First-principles data

Task: estimate the MACE-MPA-0 (machine-learned potential) result for a 2D sheet of ordered Bi2S1.5Se1.5.
Answer: ΔEf -0.3 eV/atom

Task: estimate the revTPSS result for monoclinic Hf3C2N (C2/m, monoclinic) ((010)-plane biaxial strain: +2.25%).
Answer: average DOS within approximately ±0.4 eV of the Fermi level 0.199 states/eV per atom, strain energy 21.14 meV per atom and direction-averaged in-plane stress σip (positive for tension) 12.24 GPa

Task: estimate the TPSS result for a 2D sheet of C (+1% in-plane biaxial strain).
Answer: strain energy 6.054 meV per atom and mean in-plane stress (σxx + σyy)/2 (negative in compression) 3.962 N/m

Task: estimate the DFT (LDA) result for monoclinic La2TaNbO8 (P2, monoclinic).
Answer: computed minimum direct energy gap 3.665 eV

Task: estimate the DFT-PBE result for orthorhombic MnFe2Pd4Ni5 (Pmm2, orthorhombic) ((001)-plane biaxial strain: +2%).
Answer: average DOS within approximately ±0.4 eV of the Fermi level 0.779 states/eV per atom, near-EF spin polarization -49.95 % and largest atomic spin magnetic moment 3.648 μ_B

Q: What does DFT-PBE give for orthorhombic CsAuCuCl3 (Ama2, orthorhombic) (+1.6% [100] uniaxial strain)?
A: The volume is 32 Å^3/atom.

Task: estimate the DFT-PBE result for trigonal CdHgZn2S4 (P3m1, trigonal) ((0001)-plane biaxial strain: -1%).
Answer: strain energy 1.627 meV per atom and direction-averaged in-plane stress σip (positive for tension) -1.028 GPa

Q: What does PBEsol+D3(BJ) give for tetragonal Au5HBr4 (I4/mmm, tetragonal)?
A: The computed bandgap energy is 0.0 eV.

Q: What does r2SCAN+D3(BJ) give for Sc8Se3Te (P3m1)?
A: The ΔEf is -1.1 eV/atom.

Q: What does DFT-PBEsol give for monoclinic ordered Ga0.75Al0.25As (Pm, monoclinic) ((001)-plane biaxial strain: +1%)?
A: The a is 7.010 Å, the lattice constant b is 4.055 Å, the cell parameter along the c axis is 13.15 Å, the D_calc is 4.761 g/cm3, the nearest-neighbor distance averaged over all atoms is 2.473 Å and the shortest bond length from As to its first coordination sphere is 2.470 Å.

Task: estimate the DFT-r2SCAN result for monoclinic LiNbO3 (C2/m, monoclinic).
Answer: ΔEf -2.7 eV/atom
In experiments on LiNbO3 (R3c), the formation enthalpy is -1338 kJ/mol.

Q: What does PET-MAD-S 1.6 (machine-learned potential) give for rhombohedral Nb2CSi (R-3m, rhombohedral) (remark: without LO-TO splitting)?
A: The highest optical phonon frequency at Γ is 615 cm⁻¹.

Task: estimate the PW91 result for tetragonal PbSiGe2 (P-4m2, tetragonal) (+0.5% [110] uniaxial strain) (remark: doubtful).
Answer: average DOS within approximately ±0.2 eV of the Fermi level 0.080 states/eV per atom

Q: What does WC give for rock-salt InAs (Fm-3m)?
A: The average DOS within approximately ±0.2 eV of the Fermi level is 0.566 states/eV per atom and the average Fermi velocity is 8.481 10⁵ m/s.

Q: What does DFT-PBE give for CrTiN2 (P63/mmc)?
A: The ΔEf is -0.9 eV/atom.

Task: estimate the MS2 result for L12 Ni3Ge (Pm-3m, cubic) (with the lattice vectors of Ni3Si).
Answer: net spin moment 0.1 μB per atom